Simulation summary

minrecordite C$_{2}$CaO$_{6}$Zn was studied in r²SCAN+rVV10, where its shear modulus μ equals 43 GPa and its Young's modulus (Y) equals 114 GPa.

Within r²SCAN+rVV10, the (110) facet of CsLiSO$_{3}$·2H$_{2}$O (Cm) is found to have a γ$_{surf}$ of 0.4 J/m².

Within r²SCAN+rVV10, the (100) surface of Cd4ZnSe5 (Cmc21) is found to have a γ$_{surf}$ of 0.4 J/m².

Al4(P2S6)3 (C2) was studied in derived from diffusion Monte Carlo on cohesion (with LDA's fixed nodes) and from the RPA on formation and cohesion (on r²SCAN's orbitals), where its RPA underestimation of the cohesive energy equals 0.13 eV atom⁻¹.

Within r2SCAN, HfSiV (P4/nmm) is found to have an E$_{f}$ of -0.8 eV atom⁻¹.

Within diffusion Monte Carlo on cohesion (with LDA's fixed nodes), BaLiP (P6$_{3}$/mmc) is found to have an atomisation energy per atom calculated with diffusion QMC of 3.42 eV atom⁻¹.

Within derived from G0W0 from HSE06, MgCl6 (P-1) is found to have a G₀W₀ quasiparticle gap opening relative to HSE06 of 2.23 eV.

pyrochlore Dy$_{2}$O$_{7}$Sn$_{2}$ was studied in G0W0 from r²SCAN (remark: 4f levels left out), where its minimum direct gap from r²SCAN-based G₀W₀ equals 5.22 eV and its difference between the direct and fundamental band gaps (G0W0 from r2SCAN) equals 0.00 eV.